compound & space group & theory & result \\
\hline
Y4La & No. 87 & DFT-r2SCAN & E_form 0.07 eV atom⁻¹ \\
Sr3Ba8 & No. 12 & DFT-r2SCAN & computed E_gap 0.00 eV \\
Se2F & No. 1 & r2SCAN+rVV10 & elastic tensor component C11 25.8 GPa; elastic tensor component C12 12.7 GPa; elastic tensor component C13 17.1 GPa; elastic tensor component C22 23.4 GPa; elastic tensor component C23 15.8 GPa; elastic tensor component C33 42.7 GPa \\
Sn4Ir6La & No. 187 & DFT-r2SCAN & distance between the nearest iridium and tin atoms 2.61 Å; distance between the nearest lanthanum and tin atoms 3.29 Å \\